Calculated properties

crystal & case & method & remark & quadrupole coupling C_Q of ¹⁷O [MHz] & field-gradient asymmetry η \\
\hline
InGaZnO4 (amorphous, quench rate = 3 K/ps) & O atom (bonded to 1 In, 1 Ga and 1 Zn; 3.12 Å from the defect) at an O vacancy (charge +2; the missing O was bonded to 3 Ga; nearest metals Ga at 1.7 Å, Ga at 2.1 Å, Ga at 2.7 Å, Ga at 2.7 Å and In at 3.3 Å) & r2SCAN & such values missed their lab check; a learned potential made the glass; includes a lasting rearrangement of the glass & 5.41 & 0.24 \\